Formula	Space group	Functional	Remark	Average distance from the Bi site to its 3 nearest neighbors [angstrom]
Sn$_3$Bi$_2$Se$_6$	P$\bar{3}$1m	r²SCAN	doubtful: the cell's symmetry or starting geometry may have kept it from a lower structure	2.966
BiI2	C2/m	rev-vdW-DF2	-	3.108
GeBiSe	C2/m	r²SCAN+D3(BJ)	-	2.849
BiS$_2$	C2/m	HSE06+D3	-	2.722